Calculated properties

compound & space group & system & method & remark & result \\
\hline
molybdenum & Im3̄m & [011̄] step (for a miscut toward (111)) on the (211) surface, unreconstructed monatomic step, vicinal (322) surface, terrace width 9.0 Å, Mo atom with coordination number 7 (cutoff 3.25 Å) & PBEsol & - & outward relaxation perpendicular to the vicinal surface relative to the bulk-terminated position -0.27 Å; average change from bulk in the lengths of bonds to neighboring atoms -4.6 %; occupied d-band center relative to the Fermi level -2.12 eV \\
copper & Fm3̄m & kink in a densely packed, square-faceted step of type A on the (111) facet, non-reconstructed (9 7 13) vicinal model, 6.3 Å between kinks, 8.5 Å terraces, Cu site with CN = 7 for r_cut = 3.03 Å & PBEsol & - & outward relaxation perpendicular to the vicinal surface relative to the bulk-terminated position -0.13 Å; average change from bulk in the lengths of bonds to neighboring atoms -2.1 %; occupied d-band center relative to the Fermi level -2.42 eV \\
nickel disilicide & - & close-packed step with a triangular microfacet (type B) between (111) terraces, fluorite structure, unreconstructed, terrace ending in a whole Si-Ni-Si layer, one layer high, from the vicinal (553) surface with terraces 14.3 Å wide, second lowest-energy edge termination in PBEsol at midway chemical potentials, whose least coordinated atom is Ni with 4 neighbours, with 1 fewer Si atom per period than the crystal and its terraces would have, for the Si atom with 8 neighbours within 2.80 Å & PBEsol & - & outward relaxation perpendicular to the vicinal surface relative to the bulk-terminated position 0.05 Å; average change from bulk in the lengths of bonds to neighboring atoms 0.3 % \\
NiAl & Pm-3m & step along [1-11] on the (110) surface, unreconstructed, one layer high, from the vicinal (4 3 -1) surface with terraces 8.2 Å wide, for the Al atom with 8 neighbours within 2.98 Å & PBEsol & - & outward relaxation perpendicular to the vicinal surface relative to the bulk-terminated position -0.07 Å; average change from bulk in the lengths of bonds to neighboring atoms -0.8 % \\
ruthenium aluminide & Pm3̄m & step running along the [11̄0] direction on the (110) facet, unreconstructed single-layer step, vicinal (2 2 1̄) surface, terrace width 6.0 Å, second most stable edge termination in PBEsol at mid-range chemical potentials, lowest-coordinated atom Ru (CN 7), deficit of 0.5 Al atoms per period relative to bulk and terraces, for the Ru atom with CN 10 (cutoff 3.09 Å) & PBEsol & - & outward relaxation perpendicular to the vicinal surface relative to the bulk-terminated position -0.05 Å; average change from bulk in the lengths of bonds to neighboring atoms -1.9 %; occupied d-band center relative to the Fermi level -2.05 eV \\
tantalum & Im3̄m & step running along the [11̄1] direction on the (110) facet, unreconstructed monatomic step, vicinal (4 3 1̄) surface, terrace width 9.4 Å, Ta atom with coordination number 12 (cutoff 3.41 Å) & PBEsol & - & outward relaxation perpendicular to the vicinal surface relative to the bulk-terminated position 0.05 Å; average change from bulk in the lengths of bonds to neighboring atoms -0.2 %; occupied d-band center relative to the Fermi level -1.65 eV \\
scandium trialuminide & - & A-type step on the (111) surface, L12 structure, unreconstructed, one layer high, from the vicinal (223) surface with terraces 11.6 Å wide, lowest-energy edge termination in PBEsol at midway chemical potentials, whose least coordinated atom is Sc with 7 neighbours, with 0.33 more Sc atoms per period than the crystal and its terraces would have, mean over the Al atoms with 9 neighbours within 3.46 Å & PBEsol & - & outward relaxation perpendicular to the vicinal surface relative to the bulk-terminated position 0.14 Å; average change from bulk in the lengths of bonds to neighboring atoms 0.7 % \\
CoSi2 & Fm-3m & (311) surface, fluorite-type structure, 16.0 Å slab, relaxed in the 1×1 cell, cut between atomic planes 0.40 Å apart, with Co outermost on one side and Si on the other, on the side cut with Si outermost, for the outermost Si atom & r²SCAN & may be of another magnetic state; r2SCAN probably overstates the clean faces' magnetism & outward relaxation relative to the bulk-terminated position -0.19 Å; lateral displacement relative to the bulk-terminated position 0.08 Å; Bader effective charge Q 0.28 e; shortest Si-Co interatomic distance 2.227 Å \\